When the reaction O-H* + RuO4 → O-RuO3(OH)* on dehydrated amorphous SiO₂ with 1.4 free OH groups per nm² and strained, exposed Si atoms (1.45 nm² slab cell, gas phase at 10 Pa) is calculated with transition-state theory on rev-vdW-DF2//r2SCAN+rVV10 (remark: this method missed its lab check on sticking probabilities; one patch of a glass that a learned potential made; the product can fall back, so it assumes a further step that takes 1 s; the slab has a lower form; with estimated vibrations), the log10 of net reaction events per site per second at 150 °C, disregarding competing reactions is -20.5, the log10 of net reaction events per site per second at 250 °C, disregarding competing reactions is -19.1, the log10 of net reaction events per site per second at 350 °C, disregarding competing reactions is -18.1 and the log10 of net reaction events per site per second at 450 °C, disregarding competing reactions is -17.4.

We ran transition-state theory on HSE06-D3(BJ)//r2SCAN+rVV10 on the reaction [C2H3O2]* + WCl5 → Cl* + [C2H3O2]WCl4 at a full inhibitor layer of acetic acid (bound by AcOH + NH2* → C2H3O2* + NH3; 4.3 per nm²) on amorphous Si₃N₄ film surface with NH₂ and NH site densities of 4.3 and 4.3 nm⁻², respectively (1.16 nm² slab cell, gas phase at 10 Pa) (remark: not checked against measurements; its edge-sharing tetrahedra may be unusually reactive; one patch of a glass that a learned potential made; the slab has a lower form; with estimated vibrations) and found that its log10 of net reaction events per site per second at 250 °C, disregarding competing reactions is -3.8, its log10 of net reaction events per site per second at 400 °C, disregarding competing reactions is -3.0 and its log10 of net reaction events per site per second at 550 °C, disregarding competing reactions is -2.6.